DFT results

Q: What does GFN1-xTB (tight binding) give for InGa2ScN4 [P-42m, #111]?
A: The volume is 11.9 Å³/atom.

Task: estimate the GGA-PBEsol result for aluminum arsenate [I-4, #82] (ε_biax = -0.8% in the (001) plane).
Answer: mean electron effective mass 0.58 m_e

Q: What does GGA-PBEsol give for ordered AgIn0.5Al1.5 [Fmm2, #42]?
A: The volume is 18.3 Å³/atom.

Task: estimate the r²SCAN result for ordered Hf0.5Ti0.5Si2 [Amm2, #38] (ε_biax = -3.6% in the (010) plane).
Answer: computed band gap 0.00 eV